Computed values

Q: What does r²SCAN+rVV10 give for GeNiSn [F-43m, No. 216]?
A: The mixing energy relative to NiSn2 and NiGe2 in the Fm-3m structure is 34.83 meV atom⁻¹.